compound, symmetry, case, method, result, experiment
Sc2InN3 (scandium indium nitride), "P4/nmm, No. 129", "(1 0 0) facet, t_film = 9.6 Å", LDA, calculated band gap 0.00 eV, -
HfNb3V2N6, P3m1, "neutral V vacancy (site 1 of 2), 48-atom cell, from the pure elements", r²SCAN, formation energy 3.19 eV, -
LuCu2Si2 (lutetium copper silicide), "I4/mmm, No. 139", -, HSEsol+SOC, calculated band gap 0.00 eV, "band gap = 0 eV (a metal, no gap)"
Pb3Sn2S5, C2/m, -, r²SCAN, volume 25.8 Å³/atom, -